Simulation summary

compound & functional & maximum phonon frequency at Γ with the non-analytical term correction [1/cm] \\
\hline
CdI2-type ZrSe2 & r²SCAN & 260 \\
roquesite (CuInS2) & r²SCAN+rVV10 & 344 \\